Crystal	System	Method	Remark	Initial-state O 1s binding-energy shift (relative to its element's mean in the defect-free film) [eV]	Initial-state O 1s binding-energy shift (relative to the same atom without the defect) [eV]
amorphous In-Ga-Zn oxide (In:Ga:Zn = 1:3:2)	O atom (bonded to 2 Ga and 1 Zn; 3.85 Å from the defect) at an O vacancy holding one H (charge +1; as H on metal; the missing O was bonded to 3 Ga; nearest metals Ga at 1.8 Å, Ga at 1.8 Å, Ga at 3.3 Å, Ga at 3.4 Å and Ga at 3.4 Å)	r2SCAN	not checked against measurements; a learned potential made the glass; without the cell's charged background, about 0.2 eV higher per unit of positive charge; with the core hole its sign may differ	0.07	-0.45
amorphous In-Ga oxide (In:Ga = 1:2)	O atom (bonded to 1 In and 2 Ga; 2.91 Å from the defect) (the higher in shift of 2 such) at an O vacancy (charge 0; the missing O was bonded to 1 In and 2 Ga; nearest metals Ga at 1.5 Å, In at 1.5 Å, Ga at 2.5 Å, Ga at 3.3 Å and In at 3.4 Å)	r2SCAN	not checked against measurements; a learned potential made the glass; with the core hole its sign may differ	0.80	0.25
non-crystalline In–Ga–Zn oxide with [In]:[Ga]:[Zn] = 1:4:1	O atom (bonded to 1 In and 2 Ga; 2.59 Å from the defect) at an O vacancy holding one H (charge -1; as H on metal; the missing O was bonded to 1 In and 3 Ga; nearest metals Ga at 1.8 Å, Ga at 2.0 Å, In at 2.5 Å, Ga at 2.5 Å and Ga at 3.1 Å)	r2SCAN	not checked against measurements; a learned potential made the glass; metals trap two of the electrons, and in HSE06 such forms are almost never as stable as charge +1; without the cell's charged background, about 0.2 eV higher per unit of positive charge; with the core hole its sign may differ	0.01	0.02
amorphous In-Ga-Zn oxide (In:Ga:Zn = 2:3:1)	O atom (bonded to 1 In and 2 Ga; 2.60 Å from the defect) at an O vacancy (charge +2; the missing O was bonded to 3 In and 1 Ga; nearest metals In at 2.4 Å, In at 2.4 Å, In at 2.5 Å, Ga at 2.6 Å and Ga at 2.6 Å)	r2SCAN	not checked against measurements; a learned potential made the glass; includes a lasting rearrangement of the glass; without the cell's charged background, about 0.2 eV higher per unit of positive charge; with the core hole its sign may differ	-0.30	-0.03
non-crystalline In–Ga–Zn oxide with [In]:[Ga]:[Zn] = 1:3:6	O atom (bonded to 2 Ga and 1 Zn; 3.67 Å from the defect) at interstitial H (charge -1; as a hydroxyl; nearest metals Zn at 2.3 Å, Zn at 2.4 Å, Ga at 2.6 Å, Zn at 2.6 Å and In at 3.0 Å)	r2SCAN	not checked against measurements; a learned potential made the glass; metals trap two of the electrons, and in HSE06 such forms are almost never as stable as charge +1; includes a lasting rearrangement of the glass; without the cell's charged background, about 0.2 eV higher per unit of positive charge; with the core hole its sign may differ	-0.01	0.10
amorphous ternary oxide containing gallium and zinc in a mole ratio of 1 to 5	O atom (bonded to 1 Ga and 2 Zn; 2.92 Å from the defect) at interstitial H (charge +1; as a hydroxyl; nearest metals Zn at 2.4 Å, Ga at 2.5 Å, Zn at 2.6 Å, Ga at 2.6 Å and Zn at 2.8 Å)	r2SCAN	not checked against measurements; a learned potential made the glass; without the cell's charged background, about 0.2 eV higher per unit of positive charge; with the core hole its sign may differ	-0.52	0.01
amorphous ternary oxide containing gallium and zinc in a mole ratio of 2 to 1	O atom (bonded to 2 Ga and 1 Zn; 2.38 Å from the defect) at interstitial H (charge -1; as H on metal; nearest metals Ga at 1.6 Å, Zn at 2.1 Å, Ga at 2.3 Å, Ga at 2.9 Å and Ga at 3.1 Å)	r2SCAN	not checked against measurements; a learned potential made the glass; usually not the lowest form at this charge; includes a lasting rearrangement of the glass; without the cell's charged background, about 0.2 eV higher per unit of positive charge; with the core hole its sign may differ	-0.53	-0.28
amorphous ternary oxide containing indium and zinc in a mole ratio of 1 to 5	O atom (bonded to 4 Zn; 3.33 Å from the defect) at an O vacancy (charge +2; the missing O was bonded to 1 In and 3 Zn; nearest metals Zn at 2.2 Å, In at 2.3 Å, Zn at 2.3 Å, Zn at 2.5 Å and Zn at 3.3 Å)	r2SCAN	not checked against measurements; a learned potential made the glass; without the cell's charged background, about 0.2 eV higher per unit of positive charge; with the core hole its sign may differ	0.16	0.14